tetragonal La2PdCu3Zn4 (space group P-4m2, #115), gold-for-copper substitution (Au_{Cu}) (5-fold site), substituted fraction x = 1/12; PET-OMat-S (machine-learned potential); substitution energy E_sub -0.8 eV
Ti6Ni7Al16 (space group Fm-3m), Sn substituting for Al (12-fold site), 1 in 16; HSE; substitution energy E_sub 1.2 eV
YRhZn2Cd2 (space group Imm2); SOGGA (remark: doubtful: the cell is unstable against strain in DFT); incompressibility 111 GPa
(11-20)-oriented rhombohedral Ba2PtGa surface (space group R3m, #160), 4.5 Å thick; MVS; work function 2.3 eV
rhombohedral Ga7AlP4As4 (space group R3m, #160); HSE; calculated largest energy gap near the Fermi level 1.963 eV; calculated energy separation between the highest filled and lowest empty states 1.963 eV
HfNb2AlC2 (space group P63/mmc); HSE; incompressibility 207 GPa
AgInS2 (space group Pna21); r2SCAN+D4; formation enthalpy -0.6 eV atom⁻¹
triclinic Sb6SeS5 (space group P1, #1); rev-vdW-DF2; formation enthalpy -0.2 eV atom⁻¹
rhombohedral Sn3Se4 (space group R-3m, #166), neutral tin-site vacancy (V_{Sn}) (site 1 of 2), supercell size: 28 atoms; HSE; electronic density of states near the Fermi level (within about 0.4 eV) 0.341 states/eV per atom
monoclinic ordered Ga0.5Al0.5P (space group Cm, #8); LDA (remark: doubtful); electron band mass 0.34 m0
(010)-oriented monoclinic Hf2Mo3Si4 surface (space group P21/c, #14), 10.0 Å thick; HSEsol; work function 3.8 eV
(311)-oriented cubic NbMo surface (space group Fd-3m, #227), 7.7 Å thick; optB88-vdW; work function 4.1 eV
triclinic Pb3Sn3Se2Te4 (space group P-1, #2), neutral native tin interstitial (Sn_{i}), supercell size: 36 atoms; PBE0; calculated largest energy gap near the Fermi level 0.863 eV; calculated energy separation between the highest filled and lowest empty states 0.863 eV
TaSnS4 (space group P21/m), sheet, 1 layer; MVS; calculated band gap 0.0 eV
tetragonal CsNiC2N2Cl (space group I4/mmm, #139), gold-for-nickel substitution (Au_{Ni}) (next to 4 C), substituted fraction x = 1/4; r²SCAN (remark: doubtful); net μ_spin per cell 3.001 μB
Nb4W3 (space group R-3m), (0001) surface, 19.4 Å film; r2SCAN+SOC; calculated band gap 0.0 eV
(11-20)-oriented rhombohedral Sc2SiSe surface (space group R-3m, #166), 3.8 Å thick; r2SCAN+SOC; conduction band minimum below the vacuum level 3.9 eV
orthorhombic Cu2In (space group Cmcm, #63), neutral copper antisite on the indium site (Cu_{In}), supercell size: 36 atoms; r²SCAN; electronic density of states near the Fermi level (within about 0.4 eV) 0.273 states/eV per atom
rhombohedral ScNi2AsO6 (space group R3, #146); GGA-PBEsol; lattice parameter a 5.003 Å; length of lattice vector c 13.73 Å
tetragonal GaAl2BN4 (space group I-4, #82), tin-for-gallium substitution (Sn_{Ga}), substituted fraction x = 1/5; GGA-PBEsol (remark: doubtful); net μ_spin per cell 0.327 μB; maximum atom-resolved spin moment 0.006 μB
(100)-oriented orthorhombic HfPd2Cu surface (space group Pmmn, #59), 9.1 Å thick; GGA-PBEsol; electronic density of states near the Fermi level (within about 0.2 eV) 0.527 states/eV per atom
orthorhombic ScNi2Pt2Au (space group Imm2, #44); r²SCAN; formation enthalpy -0.6 eV atom⁻¹
Ta3Nb5As3P5 (space group Cm), neutral P-on-As antisite (site 2 of 3), 32-atom cell; HSE; electronic density of states near the Fermi level (within about 0.4 eV) 0.141 states/eV per atom
rhombohedral Ti2WTa2C5 (space group R3m, #160), neutral native carbon interstitial (C_{i}), supercell size: 40 atoms; r²SCAN; electronic density of states near the Fermi level (within about 0.4 eV) 0.240 states/eV per atom
(11-20)-oriented rhombohedral ZnInF6 surface (space group R-3, #148), 7.9 Å thick; GGA-PBEsol; calculated band gap 0.0 eV
CaB2N3H13 (space group P21/c), C substituting for N (site 3 of 3), 1 in 12; rVV10; substitution energy E_sub 2.8 eV
(110)-oriented orthorhombic Ag2CdGeSe2Te2 surface (space group Fmm2, #42), 6.1 Å thick; GGA-PBEsol; conduction band minimum below the vacuum level 4.3 eV
trigonal In2GaAl3Sb6 (space group P3m1, #156), neutral native gallium interstitial (Ga_{i}), 36-atom simulation cell, with respect to the elemental phases; WC (remark: doubtful: it includes the strain energy of another functional's geometry); formation energy 1.5 eV
hexagonal Sc2Co3Si (space group P63/mmc, #194), indium-for-silicon substitution (In_{Si}), substituted fraction x = 1/6; MS-B86bl (remark: doubtful: it includes the strain energy of another functional's geometry); substitution energy E_sub 2.3 eV
hexagonal MoTe2 (space group P63mc, #186), two-dimensional structure, layer number N = 1; rVV10; cleavage energy 0.4 J m-2
trigonal CaH2O2 (space group P-3m1, #164), neutral calcium-site vacancy (V_{Ca}), 45-atom simulation cell, with respect to the elemental phases; r²SCAN; formation energy 11.1 eV
orthorhombic TaMo11Ir4 (space group Immm, #71), closely spaced impurity pair; optPBE-vdW; electronic density of states near the Fermi level (within about 0.4 eV) 1.062 states/eV per atom